Simulation summary

Task: estimate the optB88-vdW//rev-vdW-DF2 result for Ti(CH3)Cl3* dissociation to TiCl3* and CH3* on the Al-terminated Al3Ti(110) surface at a precoverage of 17.9 Ti nm⁻² (surface cell area 1.4 nm²) (remark: the same calculation in rev-vdW-DF2 missed its lab check on clean surfaces' barriers; the saddle has no imaginary mode on a rigid slab; the surface itself rearranges; the clean surface was searched harder than the layer).
Answer: ΔEa,app (covered − clean), with gas-phase reference states -4.46 eV

Q: What does r2SCAN ΔSCF give for a complex of Mg on the Hf site and Zr on the Hf site in baddeleyite-type hafnium dioxide (charge 0, atom: O with 1 O at 1.50 Å, 1 Hf at 2.19 Å, 1 Zr at 2.22 Å and 1 Mg at 2.27 Å, 2.2 Å from the defect) (remark: such values missed their lab check)?
A: The ΔEB(O 1s) relative to the same site in the perfect lattice is 2.41 eV, the O 1s core-level binding energy shift relative to the average over O sites in the perfect crystal is 2.16 eV, the initial-state component of the oxygen 1s XPS chemical shift, referenced to the same crystallographic site in the defect-free host is 2.36 eV and the screening contribution to the O 1s binding-energy shift with respect to the corresponding site in the pristine crystal is 0.05 eV.